orthorhombic Mg-Sc-Ga compound MgScGa (Pnma), (001) facet, d_slab = 4.1 Å by LDA (remark: doubtful: it includes the strain energy of another functional's geometry) => surface energy 1.3 J/m2
orthorhombic niobium tungsten ruthenium oxide Nb2WRuO8 (Cmmm), (010) facet, d_slab = 6.9 Å by vdW-DF3-opt2 (remark: doubtful: it includes the strain energy of another functional's geometry) => surface energy 1.3 J/m2
IrAl6Si2 (P-62m), (10-10) surface, 5.8 Å film by PBEsol => surface energy 1.1 J/m2
zircon-type LuVO4 (I41/amd), (100) facet, d_slab = 10.5 Å by HSE06 => surface energy 0.6 J/m2
hexagonal vanadium gallium oxide VGaO3 (P63/mmc), (10-10) facet, d_slab = 5.5 Å by PBEsol => surface energy 0.9 J/m2
tetragonal Y-Cu-Ga compound Y2CuGa (P4/mmm), (110) facet, d_slab = 4.9 Å by LDA (remark: doubtful: it includes the strain energy of another functional's geometry) => surface energy 1.2 J/m2
tetragonal Sr2Cu2ZnO2S2 (I4/mmm), (100) facet, d_slab = 4.0 Å by HSE06 => surface energy 0.7 J/m2
tetragonal iridium cobalt germanide IrCoGe4 (P4/mmm), (101) facet, d_slab = 6.6 Å by r2SCAN+rVV10 => surface energy 1.1 J/m2